First-principles data

[RPBE on rescaled PBEsol geometries] Co (cobalt metal) (space group P63/mmc, hexagonal), self-supporting film (orientation (0001), thickness 1.19 nm), 6 layers of atoms, upper face decorated with ordered chlorine adatoms at an areal density of 9.6 nm⁻² (remark: this method missed its lab check on elements' work functions): WF (avg. of top and bottom faces) = 4.74 eV
[RPBE//r²SCAN+rVV10] Cl/Rh(111) with 12.1 Cl atoms nm⁻² adsorbed on the originally clean surface, simulation cell with a 0.75 nm² cross-section parallel to the surface (remark: a rebuilt layer, which a real surface needn't reach; r2SCAN+rVV10 missed its lab check on level shifts; r2SCAN+rVV10's magnetism here may be an artefact): work function = 6.73 eV, change in work function from the unmodified surface = 1.75 eV
[DFT-r2SCAN] CuAl2 (copper dialuminide) (space group I4/mcm, tetragonal), self-supporting film (orientation (100), thickness 0.8 nm), 8-layer slab, Al-terminated on both sides, outermost Al–Al interlayer spacing 1.09 Å before relaxation, ordered H adlayer on the top surface at 3.5 atoms/nm² (remark: this method missed its lab check on elements' work functions): WF (avg. of top and bottom faces) = 4.62 eV
[DFT-r2SCAN] Ti (titanium) (space group P63/mmc, hexagonal), self-supporting film (orientation (10-11), thickness 0.45 nm), atomic layers: 4, termination: Ti (both surfaces), as-cut outer layer spacing: 0.37 Å (remark: this method missed its lab check on elements' work functions; magnetic here, unlike the bulk, perhaps spuriously): work function = 3.86 eV